At the the study of adsorption in HSE06+D4 (starting from r2SCAN+rVV10's structures) level, the (4-3-11) facet of rhombohedral KBe6IBr12 [R-3] shows a HSE06-D4 adsorption energy of CO of -0.83 eV.
At the the study of adsorption in HSE06+D4 (starting from r2SCAN's structures) level, the (010) surface of AgBi2CuCl8 [P2/c] (slab: large) shows a HSE06-D4 adsorption energy of CO of -0.43 eV.
According to the study of adsorption in HSE06+D4 (starting from r2SCAN's structures), the (0001) surface of V3Ge2C2 [R-3m] has a HSE06-D4 adsorption energy of CO of -0.40 eV.
At the the study of adsorption in HSE06+D4 (starting from r2SCAN's structures) level, the (1 0 1) facet of tetragonal NaBaAgSiO4 [P-42c] (slab: large) shows a HSE06-D4 adsorption energy of CO of -1.50 eV.